First-principles data

With RPBE + transition-state theory with r2SCAN vibrations, we obtain for tantalum trialuminide (I4/mmm) (stoichiometric, D0_22 structure) (remark: the same calculation in r2SCAN missed its lab check on diffusion in compounds; a lower path may exist) a local Arrhenius slope −kB ∂ln D/∂(1/T) at 300 °C for net-transport, non-tracer D of whole formula units within the basal plane of 3.60 eV, a log10 of the mass-transport (not tracer) diffusion coefficient of whole formula units in cm²/s at 100 °C in the basal plane of -48.7, a log10 of the mass-transport (not tracer) diffusion coefficient of whole formula units in cm²/s at 300 °C in the basal plane of -31.7 and a log10 of the mass-transport (not tracer) diffusion coefficient of whole formula units in cm²/s at 400 °C in the basal plane of -27.0.
Calculations on hafnium disilicide (Cmcm) (0.2 atomic percent excess silicon) with r2SCAN + transition-state theory with r2SCAN vibrations (remark: this method missed its lab check on diffusion in compounds; a lower path may exist) yield an activation energy for net-transport (non-tracer) diffusion of whole formula units along the b axis at 300 °C of 6.36 eV, a log10 of the mass-transport (not tracer) diffusion coefficient of whole formula units in cm²/s at 100 °C along the b axis of -84.9, a log10 of the mass-transport (not tracer) diffusion coefficient of whole formula units in cm²/s at 300 °C along the b axis of -55.0, a log10 of the mass-transport (not tracer) diffusion coefficient of whole formula units in cm²/s at 400 °C along the b axis of -46.7, an Arrhenius prefactor for net mass transport of formula units along [010], non-tracer diffusivity of 8 cm²/s and a diffusional activation volume, net transport of stoichiometric formula units rather than tracer, b direction of 1.03 atomic volumes.
With PBEsol + transition-state theory with r2SCAN vibrations, we obtain for calcium disilicide (R3̄m) (0.2 atomic percent excess silicon) (remark: the same calculation in r2SCAN missed its lab check on diffusion in compounds; a lower path may exist) an Arrhenius activation energy of the c-axis mass-transport diffusion coefficient of complete formula units (not a tracer coefficient) at 300 °C of 5.80 eV, a common logarithm of the c-axis net-transport diffusivity (not the tracer value) of whole formula units in cm²/s at 100 °C of -72.6, a common logarithm of the c-axis net-transport diffusivity (not the tracer value) of whole formula units in cm²/s at 300 °C of -46.1 and a common logarithm of the c-axis net-transport diffusivity (not the tracer value) of whole formula units in cm²/s at 400 °C of -38.5.
Calculations on tantalum disilicide (P6₂22) (0.2 atomic percent excess silicon) with PBEsol + transition-state theory with r2SCAN vibrations (remark: the same calculation in r2SCAN missed its lab check on diffusion in compounds; a lower path may exist) yield a local Arrhenius slope −kB ∂ln D/∂(1/T) at 300 °C for net-transport, non-tracer D of whole formula units within the basal plane of 5.02 eV, a log10 of the mass-transport (not tracer) diffusion coefficient of whole formula units in cm²/s at 100 °C in the basal plane of -69.8, a log10 of the mass-transport (not tracer) diffusion coefficient of whole formula units in cm²/s at 300 °C in the basal plane of -46.3 and a log10 of the mass-transport (not tracer) diffusion coefficient of whole formula units in cm²/s at 400 °C in the basal plane of -39.7.
With RPBE + transition-state theory with r2SCAN vibrations, we obtain for Al8Mo3 (C2/m) (stoichiometric crystal, cell with β = 101°) (remark: the same calculation in r2SCAN missed its lab check on diffusion in compounds; a lower path may exist) an Ea of the formula-unit net-transport diffusivity (not tracer) at 300 °C, ∥ a of 4.66 eV, a log10 Da of whole formula units (Da in cm²/s, net transport along a, not tracer) at 100 °C of -61.4, a log10 Da of whole formula units (Da in cm²/s, net transport along a, not tracer) at 300 °C of -39.5 and a log10 Da of whole formula units (Da in cm²/s, net transport along a, not tracer) at 400 °C of -33.4.
Calculations on palladium monosilicide (Pnma) (0.2 atomic percent excess palladium) with RPBE + transition-state theory with r2SCAN vibrations (remark: the same calculation in r2SCAN missed its lab check on diffusion in compounds; a lower path may exist) yield an activation energy for net-transport (non-tracer) diffusion of whole formula units along the b axis at 300 °C of 0.79 eV, a log10 of the mass-transport (not tracer) diffusion coefficient of whole formula units in cm²/s at 100 °C along the b axis of -17.3, a log10 of the mass-transport (not tracer) diffusion coefficient of whole formula units in cm²/s at 300 °C along the b axis of -13.5 and a log10 of the mass-transport (not tracer) diffusion coefficient of whole formula units in cm²/s at 400 °C along the b axis of -12.5.
Calculations on rhodium monosilicide (P2₁3) (ideal stoichiometry) with RPBE + transition-state theory with r2SCAN vibrations (remark: the same calculation in r2SCAN missed its lab check on diffusion in compounds; a lower path may exist) yield an Ea of the formula-unit net-transport diffusivity (not tracer) at 300 °C of 3.06 eV, a common logarithm of the net-transport formula-unit diffusivity (not a tracer diffusivity) in cm²/s at 100 °C of -41.0, a common logarithm of the net-transport formula-unit diffusivity (not a tracer diffusivity) in cm²/s at 300 °C of -26.6 and a common logarithm of the net-transport formula-unit diffusivity (not a tracer diffusivity) in cm²/s at 400 °C of -22.6.
Calculations on Al₂Ti (Cmmm) (stoichiometric, a < b) with PBEsol + transition-state theory with r2SCAN vibrations (remark: the same calculation in r2SCAN missed its lab check on diffusion in compounds; a lower path may exist) yield an Ea of the formula-unit net-transport diffusivity (not tracer) at 300 °C, ∥ a of 3.80 eV, a log10 Da of whole formula units (Da in cm²/s, net transport along a, not tracer) at 100 °C of -51.3, a log10 Da of whole formula units (Da in cm²/s, net transport along a, not tracer) at 300 °C of -33.5 and a log10 Da of whole formula units (Da in cm²/s, net transport along a, not tracer) at 400 °C of -28.5.
Calculations on Ni₂Al₃ (P3̄m1) (0.2 atomic percent excess aluminum) with r2SCAN + transition-state theory with r2SCAN vibrations (remark: this method missed its lab check on diffusion in compounds; leaves out a mechanism that could be faster; a lower path may exist) yield an Arrhenius activation energy of the c-axis mass-transport diffusion coefficient of complete formula units (not a tracer coefficient) at 300 °C of 3.07 eV, a common logarithm of the c-axis net-transport diffusivity (not the tracer value) of whole formula units in cm²/s at 100 °C of -46.0, a common logarithm of the c-axis net-transport diffusivity (not the tracer value) of whole formula units in cm²/s at 300 °C of -31.2, a common logarithm of the c-axis net-transport diffusivity (not the tracer value) of whole formula units in cm²/s at 400 °C of -27.2, a D0,c(formula unit), net transport, not tracer of 7e-05 cm²/s and an activation volume of the effective mass-transport diffusion coefficient of complete formula units, non-tracer, ∥ c of 0.85 atomic volumes.
Calculations on pentamolybdenum trisilicide (I4/mcm) (0.2 atomic percent excess silicon) with r2SCAN + transition-state theory with r2SCAN vibrations (remark: this method missed its lab check on diffusion in compounds; a lower path may exist) yield an Arrhenius activation energy of the c-axis mass-transport diffusion coefficient of complete formula units (not a tracer coefficient) at 300 °C of 3.57 eV, a common logarithm of the c-axis net-transport diffusivity (not the tracer value) of whole formula units in cm²/s at 100 °C of -46.7, a common logarithm of the c-axis net-transport diffusivity (not the tracer value) of whole formula units in cm²/s at 300 °C of -29.9, a common logarithm of the c-axis net-transport diffusivity (not the tracer value) of whole formula units in cm²/s at 400 °C of -25.2, a D0,c(formula unit), net transport, not tracer of 30 cm²/s and an activation volume of the effective mass-transport diffusion coefficient of complete formula units, non-tracer, ∥ c of 0.70 atomic volumes.
Calculations on ZrAl (Cmcm) (stoichiometric crystal) with PBEsol + transition-state theory with r2SCAN vibrations (remark: the same calculation in r2SCAN missed its lab check on diffusion in compounds; a lower path may exist) yield an Arrhenius activation energy of the c-axis mass-transport diffusion coefficient of complete formula units (not a tracer coefficient) at 300 °C of 3.81 eV, a common logarithm of the c-axis net-transport diffusivity (not the tracer value) of whole formula units in cm²/s at 100 °C of -52.5, a common logarithm of the c-axis net-transport diffusivity (not the tracer value) of whole formula units in cm²/s at 300 °C of -34.5 and a common logarithm of the c-axis net-transport diffusivity (not the tracer value) of whole formula units in cm²/s at 400 °C of -29.6.
With RPBE + transition-state theory with r2SCAN vibrations, we obtain for vanadium disilicide (P6₂22) (0.2 atomic percent excess vanadium) (remark: the same calculation in r2SCAN missed its lab check on diffusion in compounds; leaves out a mechanism that could be faster; a lower path may exist) a local Arrhenius slope −kB ∂ln D/∂(1/T) at 300 °C for net-transport, non-tracer D of whole formula units within the basal plane of 5.31 eV, a log10 of the mass-transport (not tracer) diffusion coefficient of whole formula units in cm²/s at 100 °C in the basal plane of -71.7, a log10 of the mass-transport (not tracer) diffusion coefficient of whole formula units in cm²/s at 300 °C in the basal plane of -46.7 and a log10 of the mass-transport (not tracer) diffusion coefficient of whole formula units in cm²/s at 400 °C in the basal plane of -39.7.
Calculations on yttrium monosilicide (Cmcm) (ideal stoichiometry) with RPBE + transition-state theory with r2SCAN vibrations (remark: the same calculation in r2SCAN missed its lab check on diffusion in compounds; a lower path may exist) yield an Ea of the formula-unit net-transport diffusivity (not tracer) at 300 °C, ∥ a of 4.14 eV, a log10 Da of whole formula units (Da in cm²/s, net transport along a, not tracer) at 100 °C of -55.7, a log10 Da of whole formula units (Da in cm²/s, net transport along a, not tracer) at 300 °C of -36.2 and a log10 Da of whole formula units (Da in cm²/s, net transport along a, not tracer) at 400 °C of -30.8.
With r2SCAN + transition-state theory with r2SCAN vibrations, we obtain for Ni₅Al₃ (Cmmm) (Ni-rich by 0.2 at.%, lattice parameter a smaller than b) (remark: this method missed its lab check on diffusion in compounds; a lower path may exist; a lower form of the defect may exist) an Ea of the formula-unit net-transport diffusivity (not tracer) at 300 °C, ∥ a of 3.44 eV, a log10 Da of whole formula units (Da in cm²/s, net transport along a, not tracer) at 100 °C of -48.5, a log10 Da of whole formula units (Da in cm²/s, net transport along a, not tracer) at 300 °C of -32.4, a log10 Da of whole formula units (Da in cm²/s, net transport along a, not tracer) at 400 °C of -27.9, a D0,a(formula unit), net transport, not tracer of 0.008 cm²/s and an a-axis formula-unit diffusion activation volume for net mass transport, not tracer diffusion of 0.82 atomic volumes.
Calculations on iridium monosilicide (Pnma) (0.2 atomic percent excess iridium) with PBEsol + transition-state theory with r2SCAN vibrations (remark: the same calculation in r2SCAN missed its lab check on diffusion in compounds; the perfect crystal would probably distort at 0 K; a lower path may exist; the crystal distorts easily, so it may depend on the cell; may not be converged with the cell's size) yield an Ea of the formula-unit net-transport diffusivity (not tracer) at 300 °C, ∥ a of 2.69 eV, a log10 Da of whole formula units (Da in cm²/s, net transport along a, not tracer) at 100 °C of -41.7, a log10 Da of whole formula units (Da in cm²/s, net transport along a, not tracer) at 300 °C of -29.1 and a log10 Da of whole formula units (Da in cm²/s, net transport along a, not tracer) at 400 °C of -25.6.
Calculations on titanium disilicide (Cmcm) (0.2 atomic percent excess titanium) with RPBE + transition-state theory with r2SCAN vibrations (remark: the same calculation in r2SCAN missed its lab check on diffusion in compounds; leaves out a mechanism that could be faster; a lower path may exist) yield an Arrhenius activation energy of the c-axis mass-transport diffusion coefficient of complete formula units (not a tracer coefficient) at 300 °C of 4.56 eV, a common logarithm of the c-axis net-transport diffusivity (not the tracer value) of whole formula units in cm²/s at 100 °C of -58.1, a common logarithm of the c-axis net-transport diffusivity (not the tracer value) of whole formula units in cm²/s at 300 °C of -36.7 and a common logarithm of the c-axis net-transport diffusivity (not the tracer value) of whole formula units in cm²/s at 400 °C of -30.8.
With RPBE + transition-state theory with r2SCAN vibrations, we obtain for Pd₂Al₃ (P3̄m1) (0.2 atomic percent excess palladium) (remark: the same calculation in r2SCAN missed its lab check on diffusion in compounds; a lower path may exist) an Arrhenius activation energy of the c-axis mass-transport diffusion coefficient of complete formula units (not a tracer coefficient) at 300 °C of 3.52 eV, a common logarithm of the c-axis net-transport diffusivity (not the tracer value) of whole formula units in cm²/s at 100 °C of -43.9, a common logarithm of the c-axis net-transport diffusivity (not the tracer value) of whole formula units in cm²/s at 300 °C of -27.4 and a common logarithm of the c-axis net-transport diffusivity (not the tracer value) of whole formula units in cm²/s at 400 °C of -22.8.
Calculations on nickel monoaluminide (Pm3̄m) (0.2 atomic percent excess aluminum) with RPBE + transition-state theory with r2SCAN vibrations (remark: the same calculation in r2SCAN missed its lab check on diffusion in compounds; a lower path may exist) yield an Ea of the formula-unit net-transport diffusivity (not tracer) at 300 °C of 2.94 eV, a common logarithm of the net-transport formula-unit diffusivity (not a tracer diffusivity) in cm²/s at 100 °C of -40.8, a common logarithm of the net-transport formula-unit diffusivity (not a tracer diffusivity) in cm²/s at 300 °C of -26.9 and a common logarithm of the net-transport formula-unit diffusivity (not a tracer diffusivity) in cm²/s at 400 °C of -23.1.
With PBEsol + transition-state theory with r2SCAN vibrations, we obtain for Ru2Si (Pnma) (0.2 at.% excess Si) (remark: the same calculation in r2SCAN missed its lab check on diffusion in compounds; a lower path may exist) an Arrhenius activation energy of the c-axis mass-transport diffusion coefficient of complete formula units (not a tracer coefficient) at 300 °C of 3.31 eV, a common logarithm of the c-axis net-transport diffusivity (not the tracer value) of whole formula units in cm²/s at 100 °C of -46.6, a common logarithm of the c-axis net-transport diffusivity (not the tracer value) of whole formula units in cm²/s at 300 °C of -31.0 and a common logarithm of the c-axis net-transport diffusivity (not the tracer value) of whole formula units in cm²/s at 400 °C of -26.7.
Calculations on Rh2Si (Pnma) (0.2 at.% excess Rh) with RPBE + transition-state theory with r2SCAN vibrations (remark: the same calculation in r2SCAN missed its lab check on diffusion in compounds; a lower path may exist) yield an Arrhenius activation energy of the c-axis mass-transport diffusion coefficient of complete formula units (not a tracer coefficient) at 300 °C of 3.09 eV, a common logarithm of the c-axis net-transport diffusivity (not the tracer value) of whole formula units in cm²/s at 100 °C of -43.6, a common logarithm of the c-axis net-transport diffusivity (not the tracer value) of whole formula units in cm²/s at 300 °C of -29.2 and a common logarithm of the c-axis net-transport diffusivity (not the tracer value) of whole formula units in cm²/s at 400 °C of -25.1.
With r2SCAN + transition-state theory with r2SCAN vibrations, we obtain for Cu₂Al₃ (P3̄m1) (0.2 atomic percent excess copper) (remark: this method missed its lab check on diffusion in compounds; a lower path may exist) an Arrhenius activation energy of the c-axis mass-transport diffusion coefficient of complete formula units (not a tracer coefficient) at 300 °C of 1.52 eV, a common logarithm of the c-axis net-transport diffusivity (not the tracer value) of whole formula units in cm²/s at 100 °C of -21.5, a common logarithm of the c-axis net-transport diffusivity (not the tracer value) of whole formula units in cm²/s at 300 °C of -14.7, a common logarithm of the c-axis net-transport diffusivity (not the tracer value) of whole formula units in cm²/s at 400 °C of -12.8, a D0,c(formula unit), net transport, not tracer of 0.04 cm²/s and an activation volume of the effective mass-transport diffusion coefficient of complete formula units, non-tracer, ∥ c of 1.12 atomic volumes.
With PBEsol + transition-state theory with r2SCAN vibrations, we obtain for Al3Li (Pm-3m) (stoichiometric crystal) (remark: the same calculation in r2SCAN missed its lab check on diffusion in compounds; a lower path may exist) an Ea of the formula-unit net-transport diffusivity (not tracer) at 300 °C of 1.75 eV, a common logarithm of the net-transport formula-unit diffusivity (not a tracer diffusivity) in cm²/s at 100 °C of -24.4, a common logarithm of the net-transport formula-unit diffusivity (not a tracer diffusivity) in cm²/s at 300 °C of -15.9 and a common logarithm of the net-transport formula-unit diffusivity (not a tracer diffusivity) in cm²/s at 400 °C of -13.7.
Calculations on PtAl2 (Fm-3m) (stoichiometric crystal) with RPBE + transition-state theory with r2SCAN vibrations (remark: the same calculation in r2SCAN missed its lab check on diffusion in compounds; a lower path may exist) yield an Ea of the formula-unit net-transport diffusivity (not tracer) at 300 °C of 2.93 eV, a common logarithm of the net-transport formula-unit diffusivity (not a tracer diffusivity) in cm²/s at 100 °C of -40.7, a common logarithm of the net-transport formula-unit diffusivity (not a tracer diffusivity) in cm²/s at 300 °C of -26.9 and a common logarithm of the net-transport formula-unit diffusivity (not a tracer diffusivity) in cm²/s at 400 °C of -23.1.
With PBEsol + transition-state theory with r2SCAN vibrations, we obtain for zirconium trialuminide (Pm3̄m) (0.2 atomic percent excess aluminum) (remark: the same calculation in r2SCAN missed its lab check on diffusion in compounds; a lower path may exist) an Ea of the formula-unit net-transport diffusivity (not tracer) at 300 °C of 3.33 eV, a common logarithm of the net-transport formula-unit diffusivity (not a tracer diffusivity) in cm²/s at 100 °C of -45.0, a common logarithm of the net-transport formula-unit diffusivity (not a tracer diffusivity) in cm²/s at 300 °C of -29.4 and a common logarithm of the net-transport formula-unit diffusivity (not a tracer diffusivity) in cm²/s at 400 °C of -25.0.
Calculations on titanium monosilicide (Pnma) (0.2 atomic percent excess titanium) with PBEsol + transition-state theory with r2SCAN vibrations (remark: the same calculation in r2SCAN missed its lab check on diffusion in compounds; leaves out a mechanism that could be faster; a lower path may exist) yield an Ea of the formula-unit net-transport diffusivity (not tracer) at 300 °C, ∥ a of 3.56 eV, a log10 Da of whole formula units (Da in cm²/s, net transport along a, not tracer) at 100 °C of -50.2, a log10 Da of whole formula units (Da in cm²/s, net transport along a, not tracer) at 300 °C of -33.4 and a log10 Da of whole formula units (Da in cm²/s, net transport along a, not tracer) at 400 °C of -28.8.
With PBEsol + transition-state theory with r2SCAN vibrations, we obtain for Al2Lu (Fd-3m) (0.2 at.% excess Al) (remark: the same calculation in r2SCAN missed its lab check on diffusion in compounds; a lower path may exist) an Ea of the formula-unit net-transport diffusivity (not tracer) at 300 °C of 2.79 eV, a common logarithm of the net-transport formula-unit diffusivity (not a tracer diffusivity) in cm²/s at 100 °C of -36.5, a common logarithm of the net-transport formula-unit diffusivity (not a tracer diffusivity) in cm²/s at 300 °C of -24.2 and a common logarithm of the net-transport formula-unit diffusivity (not a tracer diffusivity) in cm²/s at 400 °C of -20.6.
With PBEsol + transition-state theory with r2SCAN vibrations, we obtain for Os2Al3 (I4/mmm) (0.2 at.% excess Al) (remark: the same calculation in r2SCAN missed its lab check on diffusion in compounds; a lower path may exist; uses lower magnetic states in which it wasn't relaxed) a local Arrhenius slope −kB ∂ln D/∂(1/T) at 300 °C for net-transport, non-tracer D of whole formula units within the basal plane of 3.68 eV, a log10 of the mass-transport (not tracer) diffusion coefficient of whole formula units in cm²/s at 100 °C in the basal plane of -50.4, a log10 of the mass-transport (not tracer) diffusion coefficient of whole formula units in cm²/s at 300 °C in the basal plane of -33.9 and a log10 of the mass-transport (not tracer) diffusion coefficient of whole formula units in cm²/s at 400 °C in the basal plane of -29.0.
Calculations on nickel monosilicide (Pnma) (0.2 atomic percent excess silicon) with PBEsol + transition-state theory with r2SCAN vibrations (remark: the same calculation in r2SCAN missed its lab check on diffusion in compounds; a lower path may exist) yield an activation energy for net-transport (non-tracer) diffusion of whole formula units along the b axis at 300 °C of 2.07 eV, a log10 of the mass-transport (not tracer) diffusion coefficient of whole formula units in cm²/s at 100 °C along the b axis of -32.6, a log10 of the mass-transport (not tracer) diffusion coefficient of whole formula units in cm²/s at 300 °C along the b axis of -22.5 and a log10 of the mass-transport (not tracer) diffusion coefficient of whole formula units in cm²/s at 400 °C along the b axis of -19.9.
With RPBE + transition-state theory with r2SCAN vibrations, we obtain for Al5Mo (R-3c) (0.2 at.% excess Mo) (remark: the same calculation in r2SCAN missed its lab check on diffusion in compounds; a lower path may exist) a local Arrhenius slope −kB ∂ln D/∂(1/T) at 300 °C for net-transport, non-tracer D of whole formula units within the basal plane of 1.92 eV, a log10 of the mass-transport (not tracer) diffusion coefficient of whole formula units in cm²/s at 100 °C in the basal plane of -29.1, a log10 of the mass-transport (not tracer) diffusion coefficient of whole formula units in cm²/s at 300 °C in the basal plane of -20.0 and a log10 of the mass-transport (not tracer) diffusion coefficient of whole formula units in cm²/s at 400 °C in the basal plane of -17.5.
With PBEsol + transition-state theory with r2SCAN vibrations, we obtain for ScSi (Cmcm) (stoichiometric crystal) (remark: the same calculation in r2SCAN missed its lab check on diffusion in compounds; a lower path may exist) an Ea of the formula-unit net-transport diffusivity (not tracer) at 300 °C, ∥ a of 4.52 eV, a log10 Da of whole formula units (Da in cm²/s, net transport along a, not tracer) at 100 °C of -61.2, a log10 Da of whole formula units (Da in cm²/s, net transport along a, not tracer) at 300 °C of -39.8 and a log10 Da of whole formula units (Da in cm²/s, net transport along a, not tracer) at 400 °C of -33.9.
With RPBE + transition-state theory with r2SCAN vibrations, we obtain for dihafnium silicide (I4/mcm) (0.2 atomic percent excess silicon) (remark: the same calculation in r2SCAN missed its lab check on diffusion in compounds; a lower path may exist) a local Arrhenius slope −kB ∂ln D/∂(1/T) at 300 °C for net-transport, non-tracer D of whole formula units within the basal plane of 4.54 eV, a log10 of the mass-transport (not tracer) diffusion coefficient of whole formula units in cm²/s at 100 °C in the basal plane of -62.5, a log10 of the mass-transport (not tracer) diffusion coefficient of whole formula units in cm²/s at 300 °C in the basal plane of -41.1 and a log10 of the mass-transport (not tracer) diffusion coefficient of whole formula units in cm²/s at 400 °C in the basal plane of -35.2.
Calculations on Al₅W (P6₃22) (0.2 atomic percent excess aluminum) with PBEsol + transition-state theory with r2SCAN vibrations (remark: the same calculation in r2SCAN missed its lab check on diffusion in compounds; a lower path may exist) yield an Arrhenius activation energy of the c-axis mass-transport diffusion coefficient of complete formula units (not a tracer coefficient) at 300 °C of 4.99 eV, a common logarithm of the c-axis net-transport diffusivity (not the tracer value) of whole formula units in cm²/s at 100 °C of -68.6, a common logarithm of the c-axis net-transport diffusivity (not the tracer value) of whole formula units in cm²/s at 300 °C of -45.1 and a common logarithm of the c-axis net-transport diffusivity (not the tracer value) of whole formula units in cm²/s at 400 °C of -38.6.